Computed values

When a 6-atom Ni cluster on CH3-terminated Si(111), with one CH3 per top-layer Si atom (most stable cluster geometry obtained, surface reaction not included) is calculated with r²SCAN+rVV10 (remark: this method missed its lab check; may include a change of the surface itself; an atom lies within the surface; the lowest form lies wholly beneath the top layer; a much lower form may have been missed; a larger cell may hold a lower, longer shape; the flat form isn't level), the energy per atom relative to the bulk metal is 0.49 eV, the binding energy per atom against free atoms (positive if bound) is 4.36 eV and the energy to split into adsorbed clusters of 3 and 3 atoms is 1.00 eV.